When Ru-site Si in the Σ5 (210)/[001] symmetric tilt GB of RuAl with the CsCl structure (solute coverage 0.84 atoms/nm²) is calculated with DFT-PBEsol (remark: not checked against measurements), the most-stable-site segregation energy, bulk RuAl same-site reference, negative when bound is -2.34 eV.